Computed values

The etch reaction AlF3(s) + 2 C2H6(g) → AlF(C2H5)2(g) + 2 HF(g) of periodic bulk crystal of AlF₃ [R-3c] was studied in r²SCAN+rVV10, where its overall reaction energy per atom removed equals 7.44 eV.